beta-Si3N4, pair made of C at the Si position and Hf at the Si position (CSi–HfSi)
functional: PBE0
transition level above valence band (+1/0): 1.09 eV
transition level above valence band (0/-1): 3.89 eV
transition level above valence band (-1/-2): 4.29 eV
transition level above valence band (-2/-3): 5.08 eV

BaSe3 (P-42_1m, No. 113), Br at the Se position (BrSe), reduced coordinates (0.19, 0.69, 0.48), position 4e
functional: HSE06
transition level above valence band (+1/0): 0.85 eV
transition level below conduction band (+1/0): 1.07 eV
transition level above valence band (0/-1): 1.19 eV
transition level below conduction band (0/-1): 0.72 eV